Computed values

Calculations on Sn₂SbBr (space group P6̄m2) (at the lattice parameters of Sn₂SbCl) with LDA yield a DOS near E_F (about ±0.2 eV) of 0.114 states/eV per atom, a Poisson's ratio (Hill) of 0.387, a longitudinal acoustic velocity (polycrystalline average) of 3.387 km s⁻¹, a polycrystalline transverse sound velocity of 1.455 km s⁻¹ and a Debye temperature Θ_D from the average sound velocity of 159.5 K. With LDA, we obtain for Ru₂CoNi (space group Fm3̄m) (under 6 GPa pressure) a DOS near E_F (about ±0.2 eV) of 1.545 states/eV per atom, a spin polarisation near the Fermi level of -45.83 % and a largest single-site spin moment (m_max) of 1.114 μ_B. Calculations on Cu₃Pb (space group P6̄m2) with r2SCAN+D3(BJ) yield a DOS near E_F (about ±0.2 eV) of 0.388 states/eV per atom. With PBE, we obtain for MoSnS4 (space group P-4m2) a DOS near E_F (about ±0.2 eV) of 0.809 states/eV per atom. Calculations on HfIr₃ (space group Pm3̄m) with WC yield a DOS near E_F (about ±0.2 eV) of 0.717 states/eV per atom and a mean Fermi speed of 4.854 10⁵ m/s. Calculations on Sb4As3I3 (space group C2/m) (-1% biaxial strain in the (001) plane) with PBE+D3(BJ) yield a DOS near E_F (about ±0.2 eV) of 0.444 states/eV per atom, a strain energy of 1.027 meV per atom and a ⟨σ_∥⟩ (tension positive) of -0.497 GPa. Calculations on TaMnRuAl (space group F4̄3m) (biaxial ε_∥ = -0.5%, (001) plane) with LDA yield a DOS near E_F (about ±0.2 eV) of 0.886 states/eV per atom, a mean Fermi speed of 2.429 10⁵ m/s, a spin polarisation near the Fermi level of -52.76 %, a largest single-site spin moment (m_max) of 0.691 μ_B, a strain energy of 0.917 meV per atom and a ⟨σ_∥⟩ (tension positive) of -1.978 GPa. Calculations on PbCdH₄ (space group P4/mmm) (under 4 GPa pressure) with r2SCAN yield a DOS near E_F (about ±0.2 eV) of 0.073 states/eV per atom.